{"formula": "Mo3Al8", "sg": "C2/m, no. 12", "case": "Mn_Mo center (12-fold site), 1 of 9 replaced", "xc": "r²SCAN", "length of lattice vector a [Å]": 9.145, "unit-cell parameter b [Å]": 3.638, "length of lattice vector c [Å]": 10.02, "average distance from the impurity site to the 12 nearest atoms [Å]": 2.746, "ΔV/V (per-atom volumes) [%]": -0.428}